In on Si's site next to Zn on Si's site in diamond cubic Si [Fd-3m] (charge 0, spin 1/2, about Cs symmetry, nucleus: Si with 3 Si at 2.32 to 2.36 Å and 1 In at 2.54 Å, 4.56 Å from the atom with the most spin, mean of 2 alike) was studied in DD-PBE0 on HSE06 geometries (remark: the cell is far too small for this state), where its integrated spin magnetization in the atom's Voronoi volume equals 0.041 electrons.